compound; space group; functional; remark; volume [Å3/atom]
SrMn2N3; Cmcm; DFT (r2SCAN); -; 14
MnFe3PtCo; Pmm2; DFT (PBEsol); doubtful; 12
CdGaSbSe; R3m; DFT (r2SCAN); -; 29
Ag3Sn2Sb; P4/mmm; PET-OMat-S (machine-learned potential); -; 23